Computed values

Ge4STe2Se in Pm | r2SCAN+rVV10 (remark: doubtful: the cell and its end members may not have kept one structure) | ΔE_mix vs. Pm Ge₄SSe₃ and Pm Ge₄STe₃ 13.26 meV/atom